Calculated properties

Compound, Symmetry, System, Method, Remark, Result
3R-WS2, -, "2D form, 2-layer stack", PBE+D3(BJ), doubtful, electron affinity χ 3.80 eV
Mg4SiGe3N8, P1, -, PBEsol, doubtful: it includes the strain energy of another functional's geometry, mixing energy relative to MgGeN2 and MgSiN2 in the Pna21 structure 4.404 meV/atom
orthorhombic VHfSi4, "Amm2, No. 38", -, r2SCAN, -, mean atomic volume 14.5 Å3/atom
trigonal Ga4TeSeS2, "P3m1, No. 156", "substitutional Al on the Ga site (Al(Ga)) (site 4 of 4), sublattice concentration 1/16", HSE06@PBE, -, calculated maximum gap around the Fermi energy 1.013 eV; calculated HOMO-LUMO energy gap ΔEHL 1.013 eV
InAl5N6, P3m1, "Si substituting for N (site 6 of 6), 1 in 24", PBEsol+D3, doubtful, cell spin magnetic moment 0.124 Bohr magnetons; maximum local spin moment 0.020 Bohr magnetons
hexagonal ordered Si0.5Sn0.5, "P63mc, No. 186", "(10-10) slab, H-terminated 11.1 Å slab", PBE, -, slab thickness between the outermost non-H nuclei 8.554 angstrom; closest contact distance among atoms other than hydrogen 2.606 angstrom
tetragonal AgCo3, "I4/mmm, No. 139", -, r2SCAN, -, magnetic moment per atom 1.44 μB/atom
rhombohedral Sb2Se2Te, "R3m, No. 160", "2D form, 2-layer stack", r2SCAN+D3(BJ), doubtful, electron affinity χ 4.13 eV
monoclinic VTaTi2Ge2Si6, "C2, No. 5", -, PBEsol, -, E_f -0.54 eV atom⁻¹
trigonal PtSeTe, "P3m1, No. 156", "(11-20) slab, slab thickness = 9.8 Å", PBE, -, mean nearest-neighbour distance 2.530 angstrom; slab thickness d between the centres of the outermost atoms 8.056 angstrom; separation of the closest pair of atoms 2.435 angstrom
rhombohedral CrTiC2, "R-3m, No. 166", -, r2SCAN, -, density of states within about 0.2 eV of the Fermi energy 0.445 states/eV per atom; ⟨vF⟩ 3.116 10⁵ m/s
hexagonal ordered In0.5Ga0.5S, "P-6m2, No. 187", "substitutional Cd on the In site (Cd(In)), Cd doping level: 25%", LDA, doubtful, cell spin magnetic moment 0.156 Bohr magnetons; maximum local spin moment 0.033 Bohr magnetons
tetragonal ordered Hf0.5Ti0.5O2, "I-4m2, No. 119", -, MACE-MPA-0+D3(BJ) (machine-learned potential), doubtful: the cell and its end members may not have kept one structure, mixing energy relative to TiO2 and HfO2 in the I41/amd structure 15.08 meV/atom
C40 TaSi2, P6222, "(0001) surface, 10.9 Å film", LDA, -, mean nearest-neighbour distance 2.560 angstrom; slab thickness d between the centres of the outermost atoms 8.869 angstrom; separation of the closest pair of atoms 2.510 angstrom
monoclinic ordered Hf0.8Ti0.2Se2, "C2/m, No. 12", "2D form, 1 layer thick", r2SCAN+D3(BJ), -, mean nearest-neighbour distance 2.629 angstrom; thickness between the outermost atoms 3.159 angstrom; a-axis lattice constant 3.722 angstrom; lattice parameter b 32.13 angstrom
orthorhombic CaSrSi, "Pnma, No. 62", "neutral Ca antisite on the Sr site (Ca(Sr)), 24-atom supercell", PBEsol, -, calculated maximum gap around the Fermi energy 0.378 eV; calculated HOMO-LUMO energy gap ΔEHL 0.378 eV